the gas-phase reaction GaBr3 + NH3 → GaBr2(NH2) + HBr was studied in r2SCAN-D4//PBE0-D3(BJ) (remark: not checked against measurements), where its reaction enthalpy ΔH_r at T = 298 K equals 71.6 kJ mol⁻¹.

the gas-phase reaction SiMe3(nPr) → SiHMe3 + propene was studied in r2SCAN-D4//PBE0-D3(BJ) (remark: not checked against measurements), where its reaction enthalpy ΔH_r at T = 298 K equals 119.2 kJ mol⁻¹.

the gas-phase reaction Al(CH3CH(CH2)CH3)Cl2 → AlHCl2 + CH3C(CH2)CH3 was studied in r2SCAN-D4//PBE0-D3(BJ) (remark: the same calculation in ωB97M-V missed its lab check), where its reaction enthalpy Δ_rH at T = 298 K equals 115.3 kJ mol⁻¹.

Within PBE0-D3(BJ)//ωB97X-D3(BJ), the gas-phase reaction SiH(CH3)3 + HI → SiHI(CH3)2 + CH4 is found to have an enthalpy change of the reaction at 298 K of -96.0 kJ mol⁻¹.

Within r2SCAN-D4//PBE0-D3(BJ), the gas-phase reaction AlF3 → AlF2 + F (remark: not checked against measurements) is found to have a reaction enthalpy Δ_rH at T = 298 K of 629.1 kJ mol⁻¹.

Within optB88-vdW//PBE0-D3(BJ), the gas-phase reaction Al(C2H5)2(MeCp) → Al(C2H5)2 + MeCp (remark: not checked against measurements) is found to have a reaction enthalpy Δ_rH at T = 298 K of 300.6 kJ mol⁻¹.

Within PW6B95-D3(BJ)//ωB97X-D3(BJ), the reaction of MoOCl3 with SiH4 to form MoO(SiH3)Cl2 and HCl in the gas phase (remark: not checked against measurements) is found to have an enthalpy change of the reaction at 298 K of 60.4 kJ mol⁻¹.

Within PBE0-D3(BJ)//ωB97X-D3(BJ), the gas-phase reaction WCl5 + SiH(OSiH3)3 → W(Si(OSiH3)3)Cl4 + HCl (second reactant: a molecular model of a hydride; surface modeled: silica) (remark: not checked against measurements; the new group bends back onto the metal, which a surface may not allow; strong spin-orbit coupling is left out) is found to have an enthalpy change of the reaction at 298 K of 57.6 kJ mol⁻¹.

Within r2SCAN-D4//PBE0-D3(BJ), the gas-phase reaction Al(N(CH3)2)2(iPr-amd) → Al(CH3CH(CH3)NC(CH2)NCH(CH3)CH3)(N(CH3)2) + HN(CH3)2 (iPr-amd: N,N'-diisopropylacetamidinate) (remark: not checked against measurements) is found to have a reaction enthalpy Δ_rH at T = 298 K of 233.1 kJ mol⁻¹.

the gas-phase reaction WO3 → WO2 + O was studied in rev-vdW-DF2//PBE0-D3(BJ) (remark: not checked against measurements), where its reaction enthalpy Δ_rH at T = 298 K equals 637.5 kJ mol⁻¹.

Within ωB97M-V//ωB97X-D3(BJ), the gas-phase reaction MoO2Br2 + cyclo[NHSiH2NHSiH2] → MoO2(cyclo[NSiH2NHSiH2])Br + HBr (second reactant: a molecular model of a silazane ring of two Si; surface modeled: silicon nitride) (remark: not checked against measurements; a structure keeps a stray imaginary mode) is found to have an enthalpy change of the reaction at 298 K of 14.9 kJ mol⁻¹, a ΔG of reaction at 100 °C and 1 bar of 22.6 kJ mol⁻¹, a ΔG of reaction at 200 °C and 1 bar of 25.4 kJ mol⁻¹, a ΔG of reaction at 300 °C and 1 bar of 28.1 kJ mol⁻¹ and a ΔG of reaction at 400 °C and 1 bar of 30.9 kJ mol⁻¹.

the gas-phase ligand exchange Al(CH3)2Cl + AlH(CH3)2 → AlH(CH3)Cl + Al(CH3)3 was studied in PBE0-D3(BJ)//ωB97X-D3(BJ) (remark: not checked against measurements), where its enthalpy change of the reaction at 298 K equals 4.9 kJ mol⁻¹.

the metathesis reaction RhCl(PF3)2 + AlI3 → RhI(PF3)2 + AlClI2 in the gas phase was studied in ωB97M-V//ωB97X-D3(BJ) (remark: not checked against measurements), where its enthalpy change of the reaction at 298 K equals -44.2 kJ mol⁻¹, its ΔG of reaction at 100 °C and 1 bar equals -46.4 kJ mol⁻¹, its ΔG of reaction at 200 °C and 1 bar equals -47.1 kJ mol⁻¹, its ΔG of reaction at 300 °C and 1 bar equals -47.9 kJ mol⁻¹ and its ΔG of reaction at 400 °C and 1 bar equals -48.7 kJ mol⁻¹.

Within ωB97M(2)//PBE0-D3(BJ), the gas-phase reaction Cu(hfac)2 + H2 → CuH(hfac) + Hhfac (hfac: hexafluoroacetylacetonato) (remark: not checked against measurements) is found to have a reaction enthalpy ΔH_r at T = 298 K of 150.1 kJ mol⁻¹.

the gas-phase reaction MoHCp(CO)3 → MoH(CO)3 + Cp was studied in rev-vdW-DF2//PBE0-D3(BJ) (remark: not checked against measurements), where its reaction enthalpy Δ_rH at T = 298 K equals 471.1 kJ mol⁻¹.

Within ωB97M(2)//PBE0-D3(BJ), the gas-phase reaction Ge(NEt2)4 + H2O → Ge(NEt2)3(OH) + HNEt2 (remark: not checked against measurements) is found to have a reaction enthalpy ΔH_r at T = 298 K of -27.1 kJ mol⁻¹.